Q: What does MS2 give for In3P2As(0 1 0) surface [Imm2] (6.4 Å slab)?
A: The ionization potential (IP) is 5.18 eV.